DFT results

perovskite-phase SrTiO3 with Ca occupying 4 of the Sr sites and Zr occupying 4 of the Ti sites in 8 formula units, constant-strain, single-domain values at 0 K for one stress-free quasirandom P1 structure, pseudocubic axes ordered a ≤ b ≤ c; LDA (remark: the same calculation in r2SCAN+rVV10 missed its lab check; the perovskite cell's tilts and polarity may come from its cation order; the cell is polar, so this may be a frozen ferroelectric's response; omits the quantum motion that keeps real SrTiO3 non-polar); static relative permittivity εr (lowest principal value): 48.2; intermediate principal component of the diagonalized static dielectric tensor: 49.2; largest principal zero-frequency dielectric constant: 105
perovskite-phase BaTiO3 with Na occupying 1 of the Ba sites and F occupying 1 of the O sites in 8 formula units, lowest-energy configuration found, zero stress, space group P1, pseudocubic axes a ≤ b ≤ c, single-domain response at 0 K and constant strain; r2SCAN+rVV10 with PBEsol's Born charges and ε∞ (remark: this method missed its lab check; a very soft mode makes the permittivity uncertain along one axis; functionals disagree over twofold along one direction; functionals give different space groups; the cell is polar, so this may be a frozen ferroelectric's response; its force constants are noisier than usual); static relative permittivity εr (lowest principal value): 26.4; intermediate principal component of the diagonalized static dielectric tensor: 44.1; largest principal zero-frequency dielectric constant: 428
(Ta, Li) co-doped rutile TiO2 with 3 Ta and 1 Li on Ti sites in 16 formula units, clamped single-domain crystal at 0 K, lowest-energy atomic arrangement found, optimized at zero stress, space group Cm, referred to ideal rutile axes a ≤ b; LDA (remark: the same calculation in r2SCAN+rVV10 missed its lab check; the rutile cell can't hold a distortion that may lower it; functionals disagree on how polar it is; the cell is polar, so this may be a frozen ferroelectric's response; undoped rutile TiO2 comes out much too soft); static relative permittivity εr (lowest principal value): 115; intermediate principal component of the diagonalized static dielectric tensor: 188; largest principal zero-frequency dielectric constant: 600